DFT results

formula & case & functional & remark & result \\
\hline
amorphous SiO2 with 4.1 F per nm² & etch step (*O)2SiF2 + CF2(g) → (*O)SiF2-CF2-*O (CF2 inserting into the Si-O back bond), at a site with one Si that starts bonded to F at 1.56, F at 1.58, O at 1.60 and O at 1.61 Å, whose 1.61 Å bond breaks, 1.45 nm² cell & r2SCAN+rVV10 & one patch of a glass that a learned potential made; one site of one small amorphous model; the surface is metastable, as it has a lower form; charges from the smooth valence density & Bader charge of the reacting O atom at the transition state -1.39 e; Bader charge of the reacting Si atom at the transition state 3.24 e; Bader charge of the reacting C atom at the transition state 1.15 e \\
a-Al2O3 (7.2 OH/nm²) & reaction O-H* + MoCl5 → O-MoCl4* + HCl at a full inhibitor layer of 1,3-diisopropylimidazol-2-ylidene (bound by IiPr → IiPr*; 0.9 per nm²), cell footprint 1.11 nm² & r2SCAN+rVV10 & one patch of a glass that a learned potential made; the slab has a lower form & Bader charge of the reacting O atom at the transition state -0.97 e; Bader charge of the reacting H atom at the transition state 0.52 e; Bader charge of the reacting Mo atom at the transition state 2.21 e; Bader charge of the reacting Cl atom at the transition state -0.56 e \\
aminated monoclinic HfO2 (001), bearing 3.8 bridging NH2 per nm² and 3.8 bridging OH per nm² & etch step *Hf + *OH + HCl(g) → *Hf-Cl + H2O(g) (HCl turning OH into H2O), simulation cell with a 1.06 nm² cross-section parallel to the surface & r2SCAN+rVV10 & the surface is metastable, as it has a lower form & Bader charge of the reacting O atom at the transition state -1.31 e; Bader charge of the reacting Cl atom at the transition state -0.57 e; Bader charge of the reacting H atom at the transition state 0.47 e \\
β-Si3N4(0001) with 6.0 OH and 6.0 NH per nm² & reaction Ru(chd)(CO)3 → Ru(chd)(CO)2* + CO (Ru(chd)(CO)3 = tricarbonyl(1,3-cyclohexadiene)ruthenium), 1.50 nm² cell & r2SCAN+rVV10 & the slab has a lower form & Bader charge of the reacting O atom at the transition state -1.48 e; Bader charge of the reacting Ru atom at the transition state 0.82 e; Bader charge of the reacting C atom at the transition state 1.12 e \\